According to AM05, a Co3Mn4Rh(100) slab (I4/mmm) (8.1 Å thick) has a D(E) averaged from about 0.2 eV below to about 0.2 eV above EF of 1.302 states/eV per atom, a spin polarisation in the vicinity of the Fermi level of 18.44 % and a largest atomic spin magnetic moment of 3.380 μ_B.

At the mBEEF level, Au2PdZn6 (C2/m) shows a D(E) averaged from about 0.2 eV below to about 0.2 eV above EF of 0.195 states/eV per atom.